Computed values

α-cristobalite SiO<sub>2</sub>(101) with surface densities of 2.4 × 10^14 cm⁻² OSiMe3 and 2.4 × 10^14 cm⁻² OH, etch step (*O)Si(CH3)3 + H2O(g) → (*O)Si(CH3)2(OH) + CH4(g) (H2O replacing CH3), cell area 1.63 nm²
functional: transition-state theory on RPBE//r2SCAN+rVV10
remark: r2SCAN+rVV10 missed its lab check on barriers
log10 of the rate of crossing the barrier in s⁻¹ (from the gas at 1 Torr, per free site, 250 °C): -18.5
log10 of the rate of crossing the barrier in s⁻¹ (from the gas at 1 Torr, per free site, 600 °C): -10.2